optB88-vdW predicts that Pt substituting for Ir in Cs3IrO4 (I4/mmm) (1 in 4) (remark: doubtful: it includes the strain energy of another functional's geometry) has a substitutional energy of 1.29 eV. r2SCAN predicts that a thin (100)-oriented layer of intermetallic ScPd2Cu (film thickness ca. 10 Å, Miller indices {110} in the underlying tetragonal lattice, Mn substitution at the outermost Cu positions) has a total magnetic moment per atom of 0.42 μ_B/atom. r2SCAN predicts that P substituting for Ge (next to 1 Ge, 1 Si and 2 Sn) in Si3Ge2Sn (Cm) (1 in 12) has a calculated largest E_g near the Fermi energy of 0.406 eV and a calculated HOMO-LUMO energy gap ΔE_HL of 0.000 eV. MS-PBEl gives Os3O6Br5Cl (Fmm2) (remark: doubtful: it includes the strain energy of another functional's geometry) a ΔE_f of -0.43 eV atom⁻¹. HISS predicts that a neutral Br-site vacancy (V_Br) (next to 2 Ge and 1 Pb) in a sheet of PbGe2Br6 (cell size N_atoms = 27) has an EA of 4.57 eV. optB88-vdW gives a Sb-on-Sn substitution (Sb_Sn) (next to 4 Hf, 4 Nb and 1 Zr) in intermetallic HfZrNb2Sn2 (I4mm) (1 in every 10 substituted) (remark: doubtful: it includes the strain energy of another functional's geometry) a substitutional energy of -0.51 eV. r2SCAN+rVV10 gives the orthorhombic GaLuO3 (100) surface (11.0-Å-thick slab) an EA of 3.44 eV. EAM (force field) predicts that the intermetallic Fe2Pd6Au (010) surface (Fmmm) (11.4-Å-thick slab) has a surface energy γ of 1.57 J m-2. r2SCAN+D3(BJ) gives the indium gallium selenide InGaSe2 (Imm2) a ΔE_f of -0.65 eV atom⁻¹. HSE06 gives Zr4CuAu3In4 (P-43m) a median of the energy distribution of optical transitions of 2.110 eV. SCAN predicts that a Pb-on-Si substitution (Pb_Si) in β-MoSi2 (P6_222) (1 in every 18 substituted) has a calculated HOMO-LUMO energy gap ΔE_HL of 0.107 eV. TM gives an Au-on-Ru substitution (Au_Ru) in intermetallic Ta2CrRu (Fm-3m) (1 in every 8 substituted) (remark: doubtful: it includes the strain energy of another functional's geometry) a substitutional energy of 2.20 eV. HSE06 predicts that a neutral Ti-on-Mg antisite (Ti_Mg) in intermetallic MgTi5 (P-6m2) (24-atom cell, Ti-rich growth conditions) (remark: doubtful: it includes the strain energy of another functional's geometry) has a defect formation energy of 0.15 eV. PET-MAD-S 1.6 (machine-learned potential) gives Ba substituting for Cs in CsK2Au3Sb2 (R-3m) (1 in 4) a substitutional energy of -0.66 eV. PBEsol gives the magnesium mercury zinc sulfide MgHg2ZnS4 (R3m) an elastic tensor component C13 of 44.93 GPa, an elastic tensor component C33 of 103.8 GPa, an elastic tensor component C44 of 15.94 GPa, an isotropic Poisson ratio (VRH) of 0.365, an aggregate compressional wave velocity V_P of 3.949 km s⁻¹ and a transverse sound velocity v_t of the polycrystalline aggregate of 1.819 km s⁻¹. r2SCAN gives the LiC2HO2 (010) surface (P-1) (9.4-Å-thick slab) an EA of 3.07 eV.